| crystal | system | theory | remark | result |
|---|---|---|---|---|
| dissociation of adsorbed CH$_3$CH$_2$I into adsorbed CH$_2$CH$_2$I and H on CH$_3$-precovered Ru(0001) (5.9 CH$_3$ per nm²) | simulation cell of 1.02 nm² in the surface plane | rev-vdW-DF2 | this method missed its lab check on clean surfaces' barriers; an adsorbed state may be short-lived; the saddle is mainly another motion than the bond's breaking; further bonds break past the saddle; the top lies below the separated reactants or products | reverse activation barrier from the separately adsorbed products -0.20 eV |
| the reaction Si2H6* → 2 SiH3* on Mo(110) precovered with 2.7 N(CH3)2 per nm² | 1.12 nm² cell | RPBE//rev-vdW-DF2 | only an estimate, as no saddle converged; a reactant or product has no intact minimum | reverse activation barrier from the separately adsorbed products 3.43 eV; energy of the transition state relative to the gas-phase reactant 0.15 eV |
| bond cleavage in MoO$_2$* forming MoO* + O* on Si-terminated tetragonal MoSi$_2$(112) after preadsorption of 12.1 O atoms nm⁻² | simulation cell of 1.24 nm² in the surface plane | RPBE//rev-vdW-DF2 | the surface itself rearranges; the layer rearranges into a higher form than its reference, and a lower one may exist; an adsorbed atom has sunk below the surface; the layer has a lower arrangement that the search missed; may include a further rebuilding of the surface; the products may have a lower form, or attract | reverse activation barrier from the separately adsorbed products 0.93 eV |
| the reaction Rh(C2H4)2(acac)* → Rh(CH3C(O)CHC(CH2)O)(C2H4)2* + H* on Rh(111) precovered with 23.5 B per nm² | 1.57 nm² cell, acac: acetylacetonate | rev-vdW-DF2 | this method missed its lab check on clean surfaces' barriers; the surface itself rearranges; the layer rearranges into a lower form than its reference; the layer has a lower arrangement that the search missed; the search may have missed a lower arrangement of the layer | reverse activation barrier from the separately adsorbed products 3.37 eV |